LiVS2 (P63/mmc) | r2SCAN+rVV10 | calculated band gap 0.6 eV